First-principles data

formula  symmetry  system  functional  remark  result
Mg3Nb6O11  P-3m1, No. 164  biaxially strained by +0.75% in the (10-10) plane  PET-OMat-S (machine-learned potential)  -  energy relative to the unstrained cell 1.388 meV/atom; mean in-plane stress, positive in tension 2.376 GPa
Zr6CrSb2  P-62m, No. 189  -0.5% strain applied along the [1-100] axis  PET-OMat-S (machine-learned potential)  -  energy relative to the unstrained cell 0.130 meV/atom; uniaxial stress, positive in tension -0.467 GPa
Ni4SiGe3  Pm, No. 6  biaxially strained by -1.5% in the (010) plane  GGA-PBEsol  doubtful  energy relative to the unstrained cell 3.524 meV/atom
SrGa2  P6/mmm  +4.5% uniaxial strain along [1-100]  PBEsol+D3(BJ)  doubtful  energy relative to the unstrained cell 16.36 meV/atom
β-barium borate  -  -1% strain applied along the [0001] axis  GGA-PBEsol  -  energy relative to the unstrained cell 0.193 meV/atom; uniaxial stress, positive in tension -0.465 GPa
L12 CrPt3  Pm-3m, No. 221  +3% (110) biaxial strain, out-of-plane dimension fixed  CHGNet 0.3.0 (machine-learned potential)  -  energy relative to the unstrained cell 35.61 meV/atom; mean in-plane stress, positive in tension 11.71 GPa
body-centered tetragonal indium  -  +3% [001] uniaxial strain, lateral dimensions fixed  PBEsol+D3  doubtful: the k-mesh, or the interpolation on it, may be too coarse  energy relative to the unstrained cell 3.639 meV/atom; uniaxial stress, positive in tension 1.957 GPa
YPd5Al4  P4/mmm, No. 123  +1.5% strain applied along the [100] axis  HISS  doubtful: differences from other cells or methods may come from unequal k-meshes, smearings or other settings  energy relative to the unstrained cell 0.491 meV/atom; uniaxial stress, positive in tension 0.545 GPa